Computed values

PBEsol on r²SCAN+rVV10 geometries run on short-circuited capacitor of tetragonal P4mm PbTiO3(001) with TiN(001) electrodes, 17 cation planes thick, ending in PbO, rock-salt TiN strained to fit the film, abrupt single-domain model (remark: the same calculation in HSE06 missed its lab check; the electrode is strained by up to 8.1%; carriers spilled into the film in r2SCAN+rVV10, so barriers and fields reflect a pinned band edge, not the interface) finished: electron barrier (interface that the polarization points away from) = -0.12 eV, electron barrier (interface that the polarization points toward) = -0.07 eV, hole barrier (interface that the polarization points away from) = 1.82 eV, hole barrier (interface that the polarization points toward) = 1.76 eV